First-principles data

## ZnInGaO4 (space group R3m), Co on Ga's site, ordered model, neutral, 2 unpaired electrons, 1e20 defects/cm³, 300 K, relaxation-time approximation
HSE06 (partly with r2SCAN force constants) + T-matrix and Boltzmann transport results
remark: the same calculation in r2SCAN missed its lab check; leaves out scattering by the defect's spin or reorientation; the real, disordered material conducts heat much less well
phonon mean free path Λ corresponding to a normalized cumulative thermal conductivity of 50%: 150 nm